First-principles data

reaction AlH3(N(CH3)3)* → AlH2(N(CH3)3)* + H* on Al/Sc-terminated Al3Sc(111) precovered with 3.4 N(CH3)2 per nm², supercell area of 1.16 nm² / harmonic transition-state theory on rev-vdW-DF2 (remark: this method missed its lab check on clean surfaces' barriers; the layer rearranges into a higher form than its reference, and a lower one may exist; an adsorbed state may be short-lived; may be too fast, as any rise to the separated fragments isn't counted) / log10(k_f/s⁻¹) at 200 °C 12.5 / log10(k_f/s⁻¹) at 300 °C 12.6 / log10(k_f/s⁻¹) at 400 °C 12.7
hydroxylated α-Al₂O₃(0001) with 15.3 bridging OH per nm², reaction O-H* + WCl6 → O-WCl5* + HCl (first ligand exchange), cell area 1.37 nm² / r2SCAN+rVV10 / slab HOMO energy vs. vacuum before reaction -5.57 eV / energy of the slab's lowest unoccupied state relative to the vacuum level before reaction -0.60 eV
β-Si3N4 (P63/m), Hf on Si's site next to interstitial O, in its lowest form at each charge / DFT-HSE06 (remark: it may have changed its form; not checked against measurements) / ΔE_form (-2% biaxial strain, (001) plane, q = -2, E_F at VBM) 415 meV
SiC (F-43m), W on Si's site at the Si core of the Lomer edge dislocation, Burgers vector 1/2⟨110⟩, line along ⟨110⟩, glide plane (001), core structure: 5/7 ring, one defect per 12.3 Å of line / DFT-r2SCAN (remark: the crystal between the cell's cores is strongly sheared) / nearest-neighbour distance of W in the bulk, charge state +1 1.99 Å / Löwdin charge of W in the bulk, charge state +1 1.16 e / Hirshfeld-projected atomic moment of tungsten in the bulk for defect charge +1 0.67 μ_B
hexagonal lanthanum oxide (No. 164), Fe-on-La substitution / DFT-HSE06 / closest iron–oxygen distance, charge state -1 1.95 Å / displacement of Fe from the lattice site in charge state -1 0.41 Å / closest iron–oxygen distance, charge state -2 1.87 Å / displacement of Fe from the lattice site in charge state -2 1.04 Å / closest iron–oxygen distance, charge state -3 1.85 Å / displacement of Fe from the lattice site in charge state -3 0.96 Å
decomposition of adsorbed cyclic CH(O)CHCHCHCH to adsorbed cyclopentadienyl and adsorbed atomic oxygen on the (111) surface of copper / rev-vdW-DF2 (remark: not checked against measurements) / reaction energy E_rxn, non-interacting separate adsorbates -0.62 eV
SiH₂F(ads) → SiHF(ads) + H(ads) on clean Si-terminated ZrSi₂(021), axes c < a < b / harmonic transition-state theory on rev-vdW-DF2 (remark: this method missed its lab check on barriers) / log10(k_f/s⁻¹) at 200 °C 7.7 / log10(k_f/s⁻¹) at 300 °C 8.6 / log10(k_f/s⁻¹) at 400 °C 9.2 / log10 of the reverse rate constant in s⁻¹ at 300 °C, per site at unit coverages 5.9
α-quartz silica (No. 154), complex of a Sn-on-Si substitution and a Hf-on-Si substitution, charge state +1, total spin 1/2, approximate point group C1 / DD-PBE0 on HSE06 geometries / integrated spin density summed over all Hf sites -0.01 electrons / integrated spin density summed over all O sites 1.02 electrons / integrated spin density summed over all Si sites 0.00 electrons / integrated spin density summed over all Sn sites -0.01 electrons